Computed values

Cu8SF6 (R-3) / hybrid DFT (HSE06) / theoretical minimum direct band gap: 1.350 eV